Crystal  Symmetry  System  Method  Mean distance from Cl to 3 W neighbours (for the other of the defect's two Cl) [Å]  Mean distance from Cl to 3 W neighbours (for one of the defect's two Cl) [Å]
2H-WSe2  P63/mmc, no. 194  complex formed by Se-site Cl and Se-site Cl (Cl_Se–Cl_Se), 2H polytype, at the measured lattice, charge -1, C2v but nearly D3h symmetry  PBEsol  2.521  2.520